At the r²SCAN+U level, Mn(PO₄)(OH) (P-1) shows an electron density of states mass of 5.6 m_e, an effective density of conduction states at 300 K of 3.3e+20 per cm³, a distance to the next conduction band of its spin of 0.45 eV, a distance to the conduction bottom of the other spin of 1.11 eV, a hole mass of 3.5 m_e and a hole density of states mass of 3.1 m_e.